InGaZnO4 (amorphous), Zn atom (bonded to 4 O; 2.44 Å from the defect) at interstitial H (charge -1; as a hydroxyl; nearest metals Zn at 2.4 Å, Ga at 2.5 Å, Ga at 2.7 Å, Zn at 2.9 Å and Zn at 2.9 Å)
functional: LAK on r2SCAN geometries
remark: such values missed their lab check; a learned potential made the glass; it may ionize in a larger cell; metals trap two of the electrons, and in HSE06 such forms are almost never as stable as charge +1
QCC C_Q for Zn-67: 14.4 MHz